First-principles data

1. BaCl3S3Sr2Tl3 [#8], under biaxial strain of -1% in the (001) plane: GGA-PBEsol (remark: without LO-TO splitting) highest Γ-point phonon frequency 223 cm-1
2. Ag-Sn-Bi compound AgSnBi [#216]: r²SCAN (remark: without LO-TO splitting) highest Γ-point phonon frequency 102 cm-1
3. hafnium zirconium nitride HfZrN [#65]: GGA-PBEsol (remark: without LO-TO splitting) highest Γ-point phonon frequency 567 cm-1
4. La-Pt-Pd compound LaPt4Pd [#216]: GGA-PBEsol (remark: without LO-TO splitting) highest Γ-point phonon frequency 242 cm-1
5. OsCu5 [Cmmm], on the lattice of OsPt5: HSE (remark: without LO-TO splitting) highest Γ-point phonon frequency 152 cm-1
6. PtAgCuAl [P42/mmc]: HSE (remark: without LO-TO splitting) highest Γ-point phonon frequency 299 cm-1
7. Au2InAg2Sb [P-4m2]: GGA-PBEsol (remark: without LO-TO splitting) highest Γ-point phonon frequency 152 cm-1
8. Zr2Nb2VN5 [P3m1]: PET-OMAD-S (machine-learned potential) (remark: without LO-TO splitting) highest Γ-point phonon frequency 626 cm-1
9. potassium lithium tin sulfide KLiSnS2 [#12], at p = 4 GPa: r²SCAN (remark: without LO-TO splitting) highest Γ-point phonon frequency 504 cm-1
10. Sr-Mg-Bi compound SrMg2Bi2 [#139], under biaxial strain of +2% in the (001) plane: SevenNet-l3i5+D3(BJ) (machine-learned potential) (remark: without LO-TO splitting) highest Γ-point phonon frequency 213 cm-1
11. gold cadmium indium sulfide AuCd2InS4 [#121]: rev-vdW-DF2 (remark: without LO-TO splitting) highest Γ-point phonon frequency 297 cm-1
12. CsPbAlCl6 [P312]: MACE-MPA-0+D3(BJ) (machine-learned potential) (remark: without LO-TO splitting) highest Γ-point phonon frequency 324 cm-1
13. lanthanum scandium aluminum nitride LaSc2AlN4 [#47]: GGA-PBEsol (remark: without LO-TO splitting) highest Γ-point phonon frequency 628 cm-1
14. fluorite-type NiSi2: GFN1-xTB (tight binding) (remark: without LO-TO splitting) highest Γ-point phonon frequency 185 cm-1
15. BaSbSi [#187]: PET-OMat-S (machine-learned potential) (remark: without LO-TO splitting) highest Γ-point phonon frequency 157 cm-1
16. Zr-Pd-Au compound ZrPd3Au2 [#65], +2% equibiaxial strain in (001), other strain components zero: MACE-MPA-0 (machine-learned potential) (remark: without LO-TO splitting) highest Γ-point phonon frequency 162 cm-1